Compound, Space group, Case, Method, Result
BeIn2SiN4, "I-42m, tetragonal", -, r2SCAN meta-GGA, calculated energy gap 1.75 eV
B2AsBi, R3m, -2% uniaxial strain along [11-20], DFT (PBEsol), E(ε) − E(0) 4.432 meV per atom; applied uniaxial stress (σ > 0 for tension) -4.186 GPa
PuO2, I41/amd, -, SCAN+rVV10, maximum spin magnetic moment on a single atom 4.124 Bohr magnetons
SnS2O8, C2/m, at 3 GPa, rev-vdW-DF2, effective mass of electrons 0.70 m_0
double perovskite Cs2NaSmCl6, -, under an applied pressure of 2 GPa, r2SCAN meta-GGA, V/N 29.4 Å³ per atom
LaScAl2O6 (lanthanum scandium aluminum oxide), "P-3m1, trigonal", +1.5% uniaxial strain parallel to [11-20], r2SCAN meta-GGA, median energy of optical excitations 9.616 eV; E(ε) − E(0) 0.946 meV per atom; applied uniaxial stress (σ > 0 for tension) 1.842 GPa
Mg3Zn3Se5Te, "P3m1, trigonal", -, r2SCAN meta-GGA, calculated Eg^dir 1.433 eV
Cs-Na-Bi compound CsNa2Bi, "R-3m, rhombohedral", -, PET-OMat-S (machine-learned potential), bulk elastic modulus 9 GPa